DFT results

tantalum disilicide [P6_222], boron–vacancy defect pair (B_i–V_Ta), in a hole beside the vacant site by GGA-PBEsol (remark: not checked against measurements) → formation energy relative to that of off-center B on Ta's site -0.60 eV, formation energy relative to that of B's most stable site (extreme Ta-rich limit, where a native defect costs no energy) 4.95 eV, formation energy relative to that of B's most stable site (extreme Si-rich limit, where a native defect costs no energy) 0.00 eV, formation energy relative to that of B's most stable site (chemical potentials midway between their two extremes) 1.84 eV